Simulation summary

At the one-shot HSE06 on r2SCAN+rVV10 orbitals and geometries level, a free-standing (001) slab of polar orthorhombic (Pca21) HfO2 with 6 cation layers (polar axis c, 1×2 cell, with 1 × (OH⁻ added on the positive face and H⁺ added on the negative face) per 52 Å² cell) (remark: this method missed its lab check; sensitive to the arrangement of H; the k-mesh can miss a band edge) shows an ionization energy (IE) from the bulk VBM at the face with positive polarization charge of 8.93 eV and a bulk-referenced ionization potential of the negatively polarized surface of 8.17 eV.

According to one-shot HSE06 on r2SCAN+rVV10 orbitals and geometries, a freestanding Hf0.5Zr0.5O2 membrane with (101) faces and 5 cation layers, derived from the tetragonal P42/nmc polymorph (indexed on a 3.6 × 3.6 × 5.2 Å cell, Hf and Zr in alternate planes, with 4 × (O replaced by NH) on each face per 45 Å² cell) (remark: not checked against measurements; sensitive to the arrangement of H; the k-mesh can miss a band edge) has an ionisation energy on the higher-vacuum-level side of 5.47 eV, an ionization energy of the surface with the lower vacuum level of 5.40 eV, an electron affinity Eea of the termination with the higher vacuum energy of 0.85 eV, an EEA on the low-vacuum-level side of the slab of 0.79 eV and a computed VBM–CBM gap (counting any surface states) of 4.61 eV.

At the r2SCAN+rVV10 level, a free-standing (101) film of 6 cation layers cut from polar orthorhombic (Pca21) ZrO2 (polar axis c, with 3 H2O taken up on each face and 1 × (H⁺ taken off on the positive face and H⁺ added on the negative face) per 37 Å² cell) (remark: not checked against measurements; sensitive to the arrangement of H; the k-mesh can miss a band edge) shows an ionisation energy EI on the P+ side of 6.78 eV, an ionization potential of the negatively polarized surface of 5.53 eV, an EA of the positively polarized surface of 2.44 eV, an electron affinity χ of the negatively poled surface of 1.19 eV and a computed VBM–CBM gap (counting any surface states) of 4.33 eV.